First-principles data

binary-encounter-Bethe (BEB) theory on G0W0 levels//ωB97X-D3(BJ) predicts that gaseous MoEt (name: ethylmolybdenum) (remark: not checked against measurements) has an electron-impact ionization rate coefficient (Maxwellian electrons, kT = 2 eV) of 1.4e-15 m³/s, an electron-impact ionization rate coefficient (Maxwellian electrons, kT = 3 eV) of 7.5e-15 m³/s, an electron-impact ionization rate coefficient (Maxwellian electrons, kT = 5 eV) of 3.4e-14 m³/s and an electron-impact ionization rate coefficient (Maxwellian electrons, kT = 10 eV) of 1.3e-13 m³/s.
binary-encounter-Bethe (BEB) theory on G0W0 levels//ωB97X-D3(BJ) predicts that gaseous SnCl2(OEt) (name: dichloro(ethoxo)tin) (remark: not checked against measurements) has an electron-impact ionization rate coefficient (Maxwellian electrons, kT = 2 eV) of 3.7e-16 m³/s, an electron-impact ionization rate coefficient (Maxwellian electrons, kT = 3 eV) of 3.4e-15 m³/s, an electron-impact ionization rate coefficient (Maxwellian electrons, kT = 5 eV) of 2.4e-14 m³/s and an electron-impact ionization rate coefficient (Maxwellian electrons, kT = 10 eV) of 1.3e-13 m³/s.
binary-encounter-Bethe (BEB) theory on G0W0 levels//ωB97X-D3(BJ) gives gaseous AsMe2(tBu) (name: (tert-butyl)dimethylarsine) (remark: not checked against measurements) an electron-impact ionization rate coefficient (Maxwellian electrons, kT = 2 eV) of 7.5e-16 m³/s, an electron-impact ionization rate coefficient (Maxwellian electrons, kT = 3 eV) of 5.5e-15 m³/s, an electron-impact ionization rate coefficient (Maxwellian electrons, kT = 5 eV) of 3.3e-14 m³/s and an electron-impact ionization rate coefficient (Maxwellian electrons, kT = 10 eV) of 1.7e-13 m³/s.
binary-encounter-Bethe (BEB) theory on G0W0 levels//ωB97X-D3(BJ) predicts that gaseous ZrCl2(NEtMe) (name: dichloro(ethylmethylamido)zirconium) (remark: not checked against measurements) has an electron-impact ionization rate coefficient (Maxwellian electrons, kT = 2 eV) of 9.4e-16 m³/s, an electron-impact ionization rate coefficient (Maxwellian electrons, kT = 3 eV) of 6.2e-15 m³/s, an electron-impact ionization rate coefficient (Maxwellian electrons, kT = 5 eV) of 3.6e-14 m³/s and an electron-impact ionization rate coefficient (Maxwellian electrons, kT = 10 eV) of 1.7e-13 m³/s.